First-principles data

Fe<sub>2</sub>CoSi (Fm-3m)
functional: DFT-r2SCAN
remark: doubtful
bulk modulus: 179 GPa

HgInPTe (R3m)
functional: DFT-r2SCAN
bulk modulus: 52 GPa

CsNa2PSe4 (I-42m)
functional: DFT-PBEsol
bulk modulus: 20 GPa

Sr<sub>3</sub>As<sub>2</sub> (Fdd2)
functional: DFT-r2SCAN
bulk modulus: 30 GPa

Al<sub>4</sub>InIr<sub>5</sub> (P4/mmm)
functional: DFT-r2SCAN
bulk modulus: 233 GPa

BiCsS<sub>2</sub> (R3m)
functional: PET-MAD-S 1.6 (machine-learned potential)
bulk modulus: 38 GPa

Sc<sub>4</sub>BSb<sub>2</sub> (I4/mmm)
functional: N12
bulk modulus: 79 GPa

Hg<sub>4</sub>STe<sub>3</sub> (R3m)
functional: Stillinger-Weber (force field)
bulk modulus: 47 GPa

MgTiNi4 (F-43m)
functional: EAM (force field)
bulk modulus: 126 GPa

Cd<sub>2</sub>SiTe<sub>4</sub> (I-42m)
functional: AM05
bulk modulus: 23 GPa

Pt<sub>2</sub>TeSe<sub>6</sub> (P-31m)
functional: optB88-vdW
remark: doubtful: it relaxed to a cell whose proportions differ from the given one's by over 8%
bulk modulus: 33 GPa

W3Hf2Ta3C8 (P2/m)
functional: MACE-MPA-0 (machine-learned potential)
bulk modulus: 362 GPa